Calculated properties

Compound & Case & Method & Remark & Result \\
\hline
Hf0.5Zr0.5O2/SiO2 gate stack on Si(001) & Si atom (bonded to 4 O at 1.59 to 1.77 Å; 2.9 Å from the defect's centre; 1.5 Å into the amorphous SiO2 from the Si/SiO2 interface at the channel's lower face) at an O vacancy (charge +2; 2.3 Å into the amorphous SiO2 from the SiO2/Hf0.5Zr0.5O2 interface nearest the channel's lower face) in a stack & r²SCAN ΔSCF on HSE06 geometries & atoms' shifts narrowly missed their lab check; one small model of the interface; includes a wider rearrangement of the stack; atoms move off their sites; the frozen core made Si's shifts 12% too large in test molecules & Si 2p core-level shift (CLS) referenced to the same atom in the defect-free cell 0.58 eV \\
HfO2/SiO2 gate stack on Si(001) & Si atom (bonded to 1 F at 1.60 Å, 1 O at 1.62 Å and 2 Si at 2.33 to 2.34 Å; bonded to the added F; 0.5 Å into the Si from the Si/SiO2 interface at the channel's lower face) at a Si dangling bond (backed by two Si and one O) with added F (charge 0; 0.1 Å into the amorphous SiO2 from the Si/SiO2 interface at the channel's lower face) in a stack & PBEsol ΔSCF on HSE06 geometries & atoms' shifts narrowly missed their lab check; one small model of the interface; the frozen core made Si's shifts 12% too large in test molecules & Si 2p core-level shift (CLS) referenced to the same atom in the defect-free cell 0.77 eV; contribution of initial-state effects to the silicon 2p XPS shift compared with the same atom without the defect 0.63 eV; final-state component of the Si 2p CLS vs. the same atom in the defect-free cell 0.14 eV \\
SiO2-covered Si(001) (model #3) & Si atom (bonded to 4 Si at 2.45 to 2.50 Å; 1.7 Å from the defect's centre; 3.4 Å into the Si from the interface) at a Si vacancy with added H (charge -1; 3.0 Å into the Si from the interface) in a stack & PBEsol ΔSCF on HSE06 geometries & atoms' shifts narrowly missed their lab check; one small model of the interface; atoms move off their sites; the frozen core made Si's shifts 12% too large in test molecules & Si 2p core-level shift (CLS) referenced to the same atom in the defect-free cell -0.15 eV; contribution of initial-state effects to the silicon 2p XPS shift compared with the same atom without the defect 0.13 eV; final-state component of the Si 2p CLS vs. the same atom in the defect-free cell -0.28 eV \\
zinc-blende AsGa & Si_Ga-Si_As pair, charge 0, atom: Si with 1 Si at 2.34 Å and 3 Ga at 2.40 Å, part of the defect & r²SCAN ΔSCF & such values missed their lab check; one k-point can split like atoms by about 0.3 eV; the frozen core may make Si's shifts 10 to 20% too large & Si 2p core-level shift with respect to Si_Ga in the +1 charge state -2.39 eV; Si 2p BE shift due to initial-state effects, relative to the Si-on-Ga defect at q = +1 -2.36 eV; final-state screening term in ΔE_B(Si 2p) relative to Si_Ga(q = +1) -0.03 eV \\